ωB97X-D3(BJ) predicts that the gas-phase formation of Zr(SiH3)F3 and SiH3F from ZrF4 and Si2H6 by silylation has a reaction entropy at 298 K and 1 bar of 20.3 J/(mol K) and a zero-point contribution to the reaction enthalpy of 0.6 kJ/mol.
ωB97X-D3(BJ) gives the abstraction reaction Zn(CH3)2 + H → Zn(CH2)(CH3) + H2 in the gas phase a reaction entropy at 298 K and 1 bar of 23.7 J/(mol K) and a zero-point contribution to the reaction enthalpy of -8.0 kJ/mol.
ωB97X-D3(BJ) (ωB97X-V for some structures) gives the gas-phase addition MoO2(acac)2 + H2 → Mo(acac)2(OH)2 (acac: acetylacetonate) a reaction entropy at 298 K and 1 bar of -99.6 J/(mol K) and a zero-point contribution to the reaction enthalpy of 25.3 kJ/mol.
ωB97X-D3(BJ) gives the gas-phase oxygen transfer Ir(C2H4)Cp + N2O → IrO(C2H4)Cp + N2 a reaction entropy at 298 K and 1 bar of -3.5 J/(mol K) and a zero-point contribution to the reaction enthalpy of -3.0 kJ/mol.
ωB97X-D3(BJ) predicts that the gas-phase ligand exchange MoF6 + SiH2Cl2 → MoClF5 + SiH2ClF has a reaction entropy at 298 K and 1 bar of 19.0 J/(mol K) and a zero-point contribution to the reaction enthalpy of 0.2 kJ/mol.
ωB97X-D3(BJ) gives the gas-phase protolysis Al(CH3CH(CH3)O)(CH3)2 + HI → Al(CH3)2I + CH3CH(CH3)OH a reaction entropy at 298 K and 1 bar of 18.8 J/(mol K) and a zero-point contribution to the reaction enthalpy of 13.3 kJ/mol.
ωB97X-D3(BJ) gives the gas-phase ligand exchange MoI4 + Si2H6 → MoHI3 + SiH3SiH2I a reaction entropy at 298 K and 1 bar of 39.2 J/(mol K) and a zero-point contribution to the reaction enthalpy of -1.2 kJ/mol.
ωB97X-D3(BJ) gives the gas-phase reaction H2O + Si(O)(OSiH3)2 → Si(OH)2(OSiH3)2 (second reactant: a molecular model of a silanone, which is an Si=O; surface modeled: silica) a reaction entropy at 298 K and 1 bar of -138.8 J/(mol K) and a zero-point contribution to the reaction enthalpy of 10.1 kJ/mol.
ωB97X-D3(BJ) gives the gas-phase reaction Hf(MeCp)2(CH3)2 + SiH3NHSiH3 → Hf(N(SiH3)2)(MeCp)2(CH3) + CH4 (second reactant: a molecular model of an imide bridge; surface modeled: silicon nitride) a reaction entropy at 298 K and 1 bar of -67.4 J/(mol K) and a zero-point contribution to the reaction enthalpy of 4.7 kJ/mol.
ωB97X-D3(BJ) gives the gas-phase abstraction Ir(acac)(cod) + OH → Ir(cyclo[CH2CH2CHCHCH2CHCHCH])(acac) + H2O (acac: acetylacetonate, cod: 1,5-cyclooctadiene) a reaction entropy at 298 K and 1 bar of 21.0 J/(mol K) and a zero-point contribution to the reaction enthalpy of -3.9 kJ/mol.
ωB97X-D3(BJ) gives the gas-phase abstraction Ru(cymene)(tmm) + H → Ru(cyclo[C(CH(CH3)2)CHCHC(CH2)CHCH])(tmm) + H2 (cymene: p-cymene, tmm: trimethylenemethane) a reaction entropy at 298 K and 1 bar of 12.0 J/(mol K) and a zero-point contribution to the reaction enthalpy of -8.7 kJ/mol.
ωB97X-D3(BJ) predicts that the gas-phase ligand exchange Pt(MeCp)(CH3)3 + Zn(C2H5)2 → Pt(C2H5)(MeCp)(CH3)2 + Zn(C2H5)(CH3) has a reaction entropy at 298 K and 1 bar of -12.0 J/(mol K) and a zero-point contribution to the reaction enthalpy of 0.1 kJ/mol.
ωB97X-D3(BJ) (ωB97X-V for some structures) predicts that the gas-phase reaction MoO2Br2 + Si(NH2)4 → MoO(OSi(NH2)3)(NH2)Br2 (second reactant: a molecular model of an amino group; surface modeled: silicon nitride) (remark: the new group bends back onto the metal, which a surface may not allow) has a reaction entropy at 298 K and 1 bar of -171.7 J/(mol K) and a zero-point contribution to the reaction enthalpy of 4.5 kJ/mol.
ωB97X-D3(BJ) gives the abstraction NbCl5(g) + SiCl3(g) → NbCl4(g) + SiCl4(g) a reaction entropy at 298 K and 1 bar of -3.0 J/(mol K) and a zero-point contribution to the reaction enthalpy of 1.3 kJ/mol.
ωB97X-D3(BJ) gives the gas-phase abstraction RhCl(CO)2 + SiCl3 → Rh(CO)2 + SiCl4 a reaction entropy at 298 K and 1 bar of -30.1 J/(mol K) and a zero-point contribution to the reaction enthalpy of -1.2 kJ/mol.
ωB97X-D3(BJ) gives the gas-phase reaction HCl + Si(OCH3)(OSiH3)3 → Si(OH)(OSiH3)3 + CH3Cl (second reactant: a molecular model of a methoxy group; surface modeled: silica) a reaction entropy at 298 K and 1 bar of 13.8 J/(mol K) and a zero-point contribution to the reaction enthalpy of 6.2 kJ/mol.
ωB97X-D3(BJ) predicts that the gas-phase reaction SiCl(CH3)3 + cyclo[NHSiH2NHSiH2] → Si(CH3)3(cyclo[NSiH2NHSiH2]) + HCl (second reactant: a molecular model of a silazane ring of two Si; surface modeled: silicon nitride) (remark: a structure keeps a stray imaginary mode) has a reaction entropy at 298 K and 1 bar of -2.1 J/(mol K) and a zero-point contribution to the reaction enthalpy of -10.1 kJ/mol.
ωB97X-D3(BJ) predicts that the gas-phase ligand exchange BBr3 + AlH(CH3)2 → BHBr2 + Al(CH3)2Br has a reaction entropy at 298 K and 1 bar of 9.5 J/(mol K) and a zero-point contribution to the reaction enthalpy of 7.9 kJ/mol.
ωB97X-D3(BJ) gives the addition reaction MoOCl3 + H2 → MoH(OH)Cl3 in the gas phase a reaction entropy at 298 K and 1 bar of -118.8 J/(mol K) and a zero-point contribution to the reaction enthalpy of 21.1 kJ/mol.
ωB97X-D3(BJ) gives the vapor-phase conversion of TaBr5 and Al(CH3)3 into Ta(CH3)Br4 and Al(CH3)2Br by exchange of ligands a reaction entropy at 298 K and 1 bar of 21.1 J/(mol K) and a zero-point contribution to the reaction enthalpy of 2.8 kJ/mol.
ωB97X-D3(BJ) predicts that the gas-phase reaction MoO2Br2 + Si(NH2)(OSiH3)3 → MoO2(NHSi(OSiH3)3)Br + HBr (second reactant: a molecular model of an amino group on oxide; surface modeled: silicon oxynitride) has a reaction entropy at 298 K and 1 bar of -54.7 J/(mol K) and a zero-point contribution to the reaction enthalpy of -10.0 kJ/mol.
ωB97X-D3(BJ) gives the gas-phase ligand exchange Mo(N(CH3)2)4 + BH3 → MoH(N(CH3)2)3 + BH2N(CH3)2 a reaction entropy at 298 K and 1 bar of 52.8 J/(mol K) and a zero-point contribution to the reaction enthalpy of 5.4 kJ/mol.
ωB97X-D3(BJ) predicts that the abstraction reaction SiH3N(CH3)2 + Cl → SiH2N(CH3)2 + HCl in the gas phase has a reaction entropy at 298 K and 1 bar of 21.9 J/(mol K) and a zero-point contribution to the reaction enthalpy of -7.1 kJ/mol.
ωB97X-D3(BJ) predicts that the gas-phase protolysis TiCpCl3 + HCOOH → Ti(HCOO)CpCl2 + HCl has a reaction entropy at 298 K and 1 bar of -33.2 J/(mol K) and a zero-point contribution to the reaction enthalpy of -12.2 kJ/mol.
ωB97X-D3(BJ) gives the gas-phase reaction Rh(Me-amd)(CO) + H2O → RhH(Me-amd)(OH)(CO) (Me-amd: N,N'-dimethylacetamidinate) a reaction entropy at 298 K and 1 bar of -151.8 J/(mol K) and a zero-point contribution to the reaction enthalpy of 2.8 kJ/mol.
ωB97X-D3(BJ) predicts that the gas-phase reaction CH3C(O)OH + Si(O)(OSiH3)3 → CH2C(O)OH + Si(OH)(OSiH3)3 (second reactant: a molecular model of a non-bridging oxygen, which is an Si-O radical; surface modeled: silica) has a reaction entropy at 298 K and 1 bar of -13.0 J/(mol K) and a zero-point contribution to the reaction enthalpy of -4.2 kJ/mol.
ωB97X-D3(BJ) gives the vapor-phase conversion of ReF6 and Si2H6 into ReHF5 and SiH3SiH2F by exchange of ligands a reaction entropy at 298 K and 1 bar of 39.0 J/(mol K) and a zero-point contribution to the reaction enthalpy of 5.3 kJ/mol.
ωB97X-D3(BJ) gives the gas-phase reaction HfCpCl3 + Si(CH3)(OSiH3)3 → Hf(CH3)CpCl2 + SiCl(OSiH3)3 (second reactant: a molecular model of a methyl; surface modeled: a low-k organosilicate) a reaction entropy at 298 K and 1 bar of 22.7 J/(mol K) and a zero-point contribution to the reaction enthalpy of -5.7 kJ/mol.
ωB97X-D3(BJ) gives the formation of SiH2(CH2CH3)(N(CH3)2) and AlH(C2H5)2 from SiH3N(CH3)2 and Al(C2H5)3 by gas-phase ligand exchange a reaction entropy at 298 K and 1 bar of 3.2 J/(mol K) and a zero-point contribution to the reaction enthalpy of 0.3 kJ/mol.
ωB97X-D3(BJ) gives the vapor-phase conversion of RhCl(CO)2 to Rh((CH3)3CNH)(CO)2 by protonolysis with (CH3)3CNH2 (byproduct HCl) a reaction entropy at 298 K and 1 bar of -30.4 J/(mol K) and a zero-point contribution to the reaction enthalpy of -12.5 kJ/mol.
ωB97X-D3(BJ) predicts that the gas-phase oxidative addition Rh(EtCp) + SiH4 → RhH(EtCp)(SiH3) has a reaction entropy at 298 K and 1 bar of -166.8 J/(mol K) and a zero-point contribution to the reaction enthalpy of 7.0 kJ/mol.
ωB97X-D3(BJ) gives the abstraction reaction Al(CH3)3 + Cl → Al(CH2)(CH3)2 + HCl in the gas phase a reaction entropy at 298 K and 1 bar of 30.2 J/(mol K) and a zero-point contribution to the reaction enthalpy of -14.5 kJ/mol.